Calculated properties

At the GGA-PBEsol level, the band of the umbrella of CH3 bonded to C (3 modes per cell) at the reacting site after the step N-H* + Hf(NEtMe)4 → N-Hf(NEtMe)3* + HNEtMe on α-cristobalite SiO$_{2}$(101) at a coverage of 4.9 NH$_{2}$ nm⁻² (1.6 nm² surface cell) (remark: such values missed their lab check in r2SCAN+rVV10; one of several forms of this termination; the product may have lower forms) shows a harmonic freq. (intensity-weighted avg.) of 1331 cm-1.
According to rev-vdW-DF2, the band of the rock of BH2 bonded to Si (one mode per cell) at the reacting site after the step BH3(g) → BH2* + H* (at the two atoms of one dimer (bare Si and bare Si)) on clean Si(001)-2×1 (2.4 nm² cell) (remark: the product may have lower forms) has a harmonic frequency of 584 cm-1.
At the RPBE at r²SCAN's lattice level, a phosphorus-on-silicon substitution in β-trisilicon tetranitride (charge -1, Cs symmetry, local vibrational mode: the only one found about its light atoms, mostly of atoms other than the defect's P, in a phonon gap) (remark: its lab check passed, but had no case like this; further local modes may be missing; may lie within the host's longitudinal optical band) shows a harmonic vibrational frequency of 765 cm-1.